Calculated properties

Si–O scission in Si(OH)2F-OH by H3PO4(aq), associative attack at 1 molar etchant, with 3 more water molecules included explicitly by r2SCAN-D4/SMD//B3LYP-D4 (remark: this method missed its lab check) → Gibbs free energy of the first intermediate (adduct) relative to the separated reactants at 25 °C 13.7 kJ/mol
the aqueous cleavage of the Zn-O bond of Zn(OH)(H2O)2-OZn(OH)(H2O)2 (a cluster model of an oxide of In, Ga, Zn or Sn, such as IGZO or ITO) by HF2⁻, 3 further explicit waters, etchant at 1 mol/L, a path on which the metal first binds the new group by r2SCAN-D4/SMD//B3LYP-D4 (remark: this method missed its lab check; includes the metal's uptake of water; the metal may hold too few waters; forms with a further bridge, which can be much lower, were left out) → ΔG of the first intermediate (bond unbroken, new non-aqua ligand on the metal) vs. separated reactants at 25 °C -46.6 kJ/mol, G(TS2) − ΣG(isolated reactants) for the Zn–F bond-forming step at 25 °C -20.7 kJ/mol, ΔG of the second intermediate vs. separated reactants (bond intact, new ligand other than H2O on the metal, 25 °C) -41.7 kJ/mol, Gibbs energy of the third transition state relative to the separated reactants (Zn-O forms and Zn-O breaks, 25 °C) -2.4 kJ/mol
Si-N cleavage reaction in the SiN_x wet etch by aqueous H3PO4 (model cluster SiF3-NHSiH3), associative attack at 1 molar etchant, with 3 more water molecules included explicitly by r2SCAN-D4/SMD//B3LYP-D4 (remark: this method missed its lab check) → Gibbs free energy of the first intermediate (adduct) relative to the separated reactants at 25 °C 4.6 kJ/mol